CaSnO2S (P4/mmm), with the lattice vectors of CaTiO2S | MACE-MPA-0 (machine-learned potential) | single-crystal elastic constant C44: 33.66 GPa | Poisson's ratio (Voigt–Reuss–Hill average): 0.336 | polycrystalline longitudinal sound velocity: 7.695 km/s | transverse elastic wave velocity in the polycrystal: 3.827 km/s | Debye temperature from elastic constants: 520.4 K
MgCr2Se4 (magnesium chromium selenide) (Fd-3m), 5 GPa | PBE | bulk modulus K: 88 GPa